The band of the antisymmetric Si-O stretch of O bonded to C and Si (mixed with the skeletal bend at Si bonded to C and three O; one mode per cell) at the reacting site after the step O-H* + SiPh(OMe)3 → O-SiPh(OMe)2* + MeOH on amorphous SiO2 surface model (OH coverage = 4.1 nm⁻²) (cell covering 1.5 square nanometres) was studied in r²SCAN+rVV10 (remark: not checked against measurements; one small patch, and a learned potential made the glass; the product may have lower forms), where its infrared intensity I_⊥ (per cell, field perpendicular to the surface plane) equals 30 km/mol.
Within DFT (PBEsol), the band of the symmetric N-H stretch of NH2 bonded to Si (one mode per cell) at the reacting site before the step N-MoF5* + N2H4 → N-MoF4(NHNH2)* + HF (earlier: MoF6 binds at N-H and loses F as HF; one surface proton had also moved) on β-Si3N4(0001) with 6.0 NH2 and 6.0 NH per nm² (1.5 nm² cell) (remark: not checked against measurements) is found to have an infrared intensity I_⊥ (per cell, field perpendicular to the surface plane) of 3.3 km/mol.
Within DFT (PBEsol), the band of the bend of GeH bonded to Ge and two Si (2 modes per cell) at the reacting site after the step AsH3(g) → AsH2* + H* (at the two atoms of one dimer (bare Ge and bare Ge)) on Si(001)-(2×1) surface terminated with hydrogen except at the reaction site (cell covering 2.4 square nanometres) (remark: not checked against measurements; the product may have lower forms) is found to have an infrared intensity I_⊥ (per cell, field perpendicular to the surface plane) of 0.3 km/mol.